{"compound": "cubic Ru", "space_group": "Fm3̄m", "system": "Ca substituting for Ru at an intrinsic stacking fault (ISF) on (111)", "method": "r2SCAN (VASP)", "remark": "this method missed its lab check; the reference site may not be converged", "change in fault energy per 1% of sites, estimated for a dilute random solid solution [mJ/m²]": 28.0}
{"compound": "clean TiN(100)", "system": "MoCl5 adsorbed on a full inhibitor layer of ethanol (bound by EtOH → C2H5O* + ½ H2; 6.7 per nm²), less one molecule per cell,, simulation cell cross-section 1.78 nm²", "method": "transition-state theory on rev-vdW-DF2//r2SCAN+rVV10", "remark": "not checked against measurements; with estimated vibrations", "Arrhenius activation energy of molecular desorption at 400 °C [eV]": 1.93, "log10 k_des (k_des in s⁻¹) for desorption of the intact molecule at 250 °C": 0.6, "log10 k_des (k_des in s⁻¹) for desorption of the intact molecule at 400 °C": 4.8, "log10 k_des (k_des in s⁻¹) for desorption of the intact molecule at 550 °C": 7.4}
{"compound": "α-quartz SiO₂(0001) with a surface concentration of geminal silanols of 9.7 × 10¹⁴ cm⁻²", "system": "ordered monolayer of the silanetriol C11H26O3Si (O-H* + R-Si(OH)3 → O-Si(OH)2R* + H2O, R = undecyl)", "method": "r2SCAN+rVV10 on rev-vdW-DF2 geometries", "remark": "not checked against measurements; the silanes aren't cross-linked; a small difference, which magnifies errors; at one density or more, includes a rearrangement of the surface", "grafting energy per additional molecule between grafting densities of 3.25 and 4.87 nm⁻² (negative = favourable) [eV]": -1.6}
{"compound": "the reaction IrH(PF3)4(g) + 23/2 H2(g) → Ir(s) + 4 PH3(g) + 12 HF(g)", "method": "r2SCAN+rVV10//rev-vdW-DF2", "remark": "this method missed its lab check, putting depositions too far uphill", "reaction energy from total electronic energies [eV]": 8.63, "Gibbs free energy of reaction at 200 °C and 1 bar partial pressure of each gas [eV]": 5.75, "Gibbs free energy of reaction at 300 °C and 1 bar partial pressure of each gas [eV]": 5.00, "Gibbs free energy of reaction at 400 °C and 1 bar partial pressure of each gas [eV]": 4.27}
{"compound": "H at an interstitial site in amorphous InGaZnO₄ formed by cooling at 270 K/ps", "system": "sample average, EF set to the CBM, μ = ½E(H₂)", "method": "HSE06 (relaxed in HSE06)", "remark": "a learned potential made the glass; not checked against measurements", "formation energy of the most favorable site in the +1 charge state [eV]": -1.10, "lowest formation energy over sites at charge -1, considering only hydride configurations at -1 [eV]": 0.51}
{"compound": "amorphous In-Ga-O with In:Ga = 1:1", "system": "Ga atom (neighbours O at 1.81, 1.85 and 1.86 Å; H at 1.58 Å; nearest metal Ga at 2.98 Å; 1.58 Å from the defect) at an O vacancy holding one H (charge -1; as H on metal; the missing O was bonded to 2 In and 1 Ga; nearest metals Ga at 1.7 Å, In at 2.3 Å, In at 2.4 Å, Ga at 3.1 Å and In at 3.2 Å)", "method": "LAK on r2SCAN geometries", "remark": "such values missed their lab check; a learned potential made the glass; metals trap two of the electrons, and in HSE06 such forms are almost never as stable as charge +1", "gallium-71 quadrupolar coupling C_Q [MHz]": -8.9, "ηQ": 0.43}
{"compound": "Si(001)–SiO₂ interface", "system": "O atom (bonded to 2 Si at 1.62 to 1.63 Å with an angle of 148°; 2.0 Å from the defect's centre; 0.7 Å into the Si from the interface) at a Si dangling bond (backed by two Si and one O) with added F (charge 0; 0.7 Å into the Si from the interface) in a stack", "method": "PBEsol ΔSCF on HSE06 geometries", "remark": "atoms' shifts narrowly missed their lab check; one small model of the interface", "O 1s core-level shift relative to the same atom in the defect-free structure [eV]": 0.15, "O 1s initial-state shift referenced to the same atom without the defect [eV]": 0.12, "contribution of final-state screening to the oxygen 1s XPS shift compared with the same atom without the defect [eV]": 0.03}
{"compound": "pristine W(110) compared to a-SiO₂ with a surface OH density of 4.1 per nm²", "system": "initial uptake of tricarbonyl(trimethylenemethane)ruthenium after the inhibitor (dimethylamino)trimethylsilane (100 Pa; a layer with a one-molecule gap in each cell wherever it stays), precursor partial pressure 10 Pa", "method": "transition-state theory on rev-vdW-DF2//r2SCAN+rVV10 (no better than guessing on published processes)", "remark": "this method missed its lab check on sticking probabilities; first steps on ideal surfaces, not a film's selectivity; one patch of a glass that a learned potential made; the reference surface relaxed to a lower form; the slab has a lower form; this approach missed its lab check on selectivity; uptake on SiO2 is rough; uptake on W(110) may be too high", "log10 of the uptake rate ratio of W(110) to SiO₂ at 150 °C": 20.2}